Calculated properties

A surface Hf atom (bonded to 5 F and O; 1.8 Å below the surface's top heavy atom) of F-terminated amorphous HfO2 (6.7 F nm⁻²) was studied in HSE06 ΔSCF on r²SCAN+rVV10 geometries (remark: its lab check passed, but had no case like this; one small patch, and a learned potential made the glass; the surface is metastable, as it has a lower form; less sure for a transition metal in a compound), where its Hf 4f7/2 relative binding energy (substrate line set to zero) equals 1.65 eV.